DFT results

dihafnium silicide (Hf2Si) (I4/mcm) (+1.5% uniaxial strain along [100]) was studied in OFR2, where its average DOS within approximately ±0.2 eV of the Fermi level equals 0.397 states/eV per atom, its strain energy equals 2.783 meV per atom and its axial stress under uniaxial loading (tensile positive) equals 3.369 GPa. Si5Ge6C (P3m1) (-1.5% uniaxial strain along [0001]) was studied in PBEsol, where its V/N equals 19.8 Å3/atom. Within PBEsol, LiPtZr3Hf3 (R3) is found to have a V/N of 19.7 Å3/atom. C6F4I2 (P21/c) was studied in r2SCAN+D3(BJ)-ATM, where its me* equals 0.78 m0. CdSnO2Br2 (P4mm) was studied in rev-vdW-DF2, where its ΔHf equals -1.09 eV per atom. UPd2Ge2 (I4/mmm) was studied in PET-OMat-S (machine-learned potential) (remark: not the ground state), where its ΔHf equals -0.46 eV per atom. Al2CdB6 (P6/mmm) was studied in HSE06, where its average DOS within approximately ±0.2 eV of the Fermi level equals 0.080 states/eV per atom. titanium(III) sulfide (Ti2S3) (R-3) was studied in r²SCAN, where its V/N equals 17.7 Å3/atom. WCa2SeO8 (P2/c) was studied in HSE06, where its a equals 5.167 angstrom, its lattice parameter b equals 11.53 angstrom, its lattice parameter c equals 5.200 angstrom, its density equals 5.048 g/cm^3, its mean nearest-neighbor separation equals 1.835 angstrom and its ∠(a, c) of the conventional cell equals 90.02 deg. Within WC, LaCuGe (P-6m2) (+0.75% biaxial strain in the (0001) plane) is found to have a minimum optical phonon frequency ω_min at the Γ point (imaginary modes negative) of 98.59 cm^-1. Ga2In (I4/mmm) (+3% biaxial strain in the (001) plane, other dimensions held) was studied in BEEF-vdW, where its calculated bandgap equals 0.00 eV. InAg2AuSc4 (R-3m) was studied in BEEF-vdW, where its V/N equals 21.1 Å3/atom.